Computed values

According to WC, W2Mo3 (space group C2/m) has a density of states N(E) averaged over approximately E_F ± 0.2 eV of 0.577 states/eV per atom.
According to r²SCAN, a (001) film of Cu2Sb (about 12 Å thick) has a density of states N(E) averaged over approximately E_F ± 0.2 eV of 0.353 states/eV per atom.